{"formula": "Mg5Zn", "sg": "R32", "case": "(10-10) surface, 4.6 Å film", "xc": "DFT-PBEsol", "surface energy σ [J m⁻²]": 0.83}
{"formula": "fluorite-type cobalt disilicide", "case": "Re substitutional on Si, 1 in 16", "xc": "rev-vdW-DF2", "remark": "doubtful: it includes the strain energy of another functional's geometry", "ΔE_sub [eV]": 0.57}
{"formula": "monoclinic Cu6Ni5Rh", "sg": "P2/m", "xc": "SevenNet-l3i5 (machine-learned potential)", "G_Hill [GPa]": 52.60, "polycrystalline Young's modulus (Hill) [GPa]": 142.2, "Hill-averaged Poisson ratio": 0.351, "polycrystalline longitudinal elastic wave velocity vl [km/s]": 4.967, "polycrystalline shear wave velocity [km/s]": 2.377, "Debye characteristic temperature from elastic data [K]": 352.0}
{"formula": "InGa2Al4P7", "sg": "Imm2", "case": "neutral Ga-on-P antisite (site 2 of 7), 28-atom cell", "xc": "PBEsol+D3", "remark": "doubtful: the moment doesn't fit the electron count, so bands are partly filled on this k-mesh", "total magnetization of the cell [Bohr magnetons]": 0.900, "maximum spin magnetic moment on a single atom [Bohr magnetons]": 0.124}